Calculated properties

Calculations on monoclinic Au$_{2}$WS$_{4}$ (space group C2/m) with PET-MAD-S 1.6 (machine-learned potential) (remark: doubtful: it includes the strain energy of another functional's geometry) yield an energy relative to the P-42m order of 97.73 meV/atom.